Calculated properties

| compound | symmetry | system | method | remark | result |
|---|---|---|---|---|---|
| Ba2CdTeO6 | #148 | - | r²SCAN+D3(BJ)-ATM | - | static permittivity 16.6 |
| AlInSi2O7 | C2 | - | AM05 | - | mean electron mass 0.45 electron masses |
| AgInSb | #69 | - | SG4 | - | energy of formation 0.02 eV per atom |
| InCdBiBr2Cl4 | C2 | - | PET-OMAD-S (machine-learned potential) | - | transverse speed of sound in a polycrystal 1.121 km/s; elastic Debye temperature 118.2 K |
| AuNbF6 | Fm-3m | - | PBEsol | - | mean electronic relative permittivity 2.646; long-wavelength refractive index (mean over directions) 1.627; birefringence (extraordinary less ordinary index) 0.000 |
| Ir2AuZn3 | #65 | - | HISS | - | volume 14.0 Å³ per atom |
| Mg4NiZn3 | #123 | - | SevenNet-l3i5 (machine-learned potential) | doubtful: it relaxed to a cell whose proportions differ from the given one's by over 8% | elastic constant C44 21.58 GPa; Poisson's ratio (Hill average) 0.402; longitudinal speed of sound in a polycrystal 4.103 km/s; transverse speed of sound in a polycrystal 1.662 km/s; elastic Debye temperature 217.6 K |
| Sr2Au3Si | #166 | - | HSE06 | - | lowest optical phonon at the zone centre (negative if imaginary) 20.58 cm⁻¹ |
| W5AlN6 | P3m1 | - | HSE06 | - | density of states within about 0.4 eV of the Fermi level 0.441 states/eV per atom |
| Zr2TaIr | #65 | - | LDA | - | density of states within about 0.4 eV of the Fermi level 0.923 states/eV per atom |
| Zr2CdN | #63 | - | PET-OMat-S (machine-learned potential) | - | volume 17.2 Å³ per atom |
| hexagonal HfB2 | - | - | rVV10 | - | lowest optical phonon at the zone centre (negative if imaginary) 432.8 cm⁻¹ |
| Sc3Au | #223 | - | WC | doubtful: it includes the strain energy of another functional's geometry | energy of formation -0.37 eV per atom |
| In3Ga2N4As | #160 | +2.25% uniaxial strain along [0001], other dimensions held | PET-OMAD-S (machine-learned potential) | without LO-TO splitting | top optical phonon 626 cm⁻¹ |
| Ge3C | #156 | - | GFN1-xTB (tight binding) | - | lowest optical phonon at the zone centre (negative if imaginary) -461.7 cm⁻¹ |
| Ir4NiSi2 | #166 | - | r2SCAN | - | volume 13.5 Å³ per atom |